Simulation summary

## Cd1 Mg2 O4 Zn1 in Pm, No. 6, Li_Zn, (001) biaxial strain ε_∥ = -1% (ordered-cell indexing), 1 of 4 sublattice sites
PBE results
remark: doubtful: the moment doesn't fit the electron count, so bands are partly filled on this k-mesh
net spin moment of the cell: 0.803 μB
largest spin moment on one atom: 0.169 μB

## B4 Os1 Ru1 in Pmm2, No. 25, (110) surface plane, 4.9 Å thin film
vdW-DF results
work function: 5.26 eV